Computed values

Task: estimate the HSE06 on r²SCAN geometries result for an O atom (bonded to 3 In and 1 Zn; 1.90 Å from the defect) at interstitial H (charge -1; as a hydroxyl; nearest metals Zn at 2.5 Å, In at 2.5 Å, In at 2.6 Å, Zn at 2.6 Å and In at 3.6 Å) in amorphous InGaZnO4 of low density (5.24 g/cm³) (remark: such values missed their lab check; a learned potential made the glass; metals trap two of the electrons, and in HSE06 such forms are almost never as stable as charge +1; includes a lasting rearrangement of the glass).
Answer: quadrupole coupling C_Q of ¹⁷O 1.97 MHz